Calculations on Cr17FeSi36 (P4/mmm) (compare: mixture) with DFT (PBEsol) yield a PBEsol equilibrium volume of 11.60 Å3/atom, a formation energy calculated with the PBEsol functional of -0.470 eV per atom and a highest PBEsol on-site magnetic moment of 0.84 μ_B.